Simulation summary

## PbTe (lead(II) telluride) (P6$_{3}$/mmc), +1% uniaxial strain along [0001]
GFN1-xTB (tight binding) results
E$_{strain}$: 0.534 meV per atom
uniaxial stress (tension positive): 0.584 GPa

## GaCo$_{4}$Sc$_{5}$ (P4/mmm), +2.4% uniaxial strain along [100], other dimensions held
PBEsol results
D(E) averaged from about 0.2 eV below to about 0.2 eV above E$_{F}$: 0.523 states/eV per atom
electron spin polarization in an energy window around E$_{F}$: 12.35 %
largest local spin magnetic moment μ$_{spin}$: 0.425 Bohr magnetons
E$_{strain}$: 4.644 meV per atom
uniaxial stress (tension positive): 4.324 GPa

## AuIr$_{2}$Zr (P4/mmm)
PET-OMAD-S (machine-learned potential) results
K$_{0}$: 240 GPa

## In$_{2}$B$_{2}$P$_{3}$As (P3m1)
OFR2 results
D(E) averaged from about 0.2 eV below to about 0.2 eV above E$_{F}$: 0.304 states/eV per atom